| compound | symmetry | system | method | result |
|---|---|---|---|---|
| ordered RuGe0.5Si0.5 | P2_1/m, no. 11 | - | DFT-PBE | density of states within about 0.2 eV of the Fermi level 0.684 states/eV per atom |
| Ti3P-type Ta3Si | - | +0.8% uniaxial strain along [001] | DFT-PBEsol | volume 16.6 Å³ per atom |
| Sb3GaPAs3 | Pmm2, no. 25 | on the lattice of In3GaPAs3 | DFT-r2SCAN | density of states within about 0.2 eV of the Fermi level 0.338 states/eV per atom |
| Fe2Co3PtNi2 | Pmmm | -3% biaxial strain in the (001) plane, other dimensions held | DFT-PBEsol | magnetic moment 1.43 μB per atom |